Computed values

At the r2SCAN on r2SCAN+rVV10 geometries level, an N atom (bonded to 2 C and Hf) of intact adsorbed Hf(NMe2)4 on 4H-SiC (112̄0), clean (at a coverage of 0.93/nm²) (remark: partly dissociated, with a bond stretched by over 18%) shows a Bader charge of N (ground state) of -1.28 e, a Bader charge of N (with the core hole, counting its charge) of -1.20 e and an adsorbate's gain of Bader electrons with the core hole (which overstates the charge transfer) of 0.32. At the HSE06 hybrid DFT level, N on Si's site near the interface of SiO2 on Si(001) (8.9 Å into the Si from interface 1, at a site bonded to 4 Si) (remark: one site in one model; this method missed its lab check; includes rebonding) shows a vertical level above valence band of Si (charge +1 to 0) of 0.75 eV, a relaxation energy after the vertical transition (charge +1 to 0) of 0.32 eV, a vertical level above valence band of Si (charge 0 to +1) of -0.03 eV, a relaxation energy after the vertical transition (charge 0 to +1) of 0.47 eV and a mass-weighted displacement ΔQ between the charge states (+1/0) of 5.4 amu^½ Å.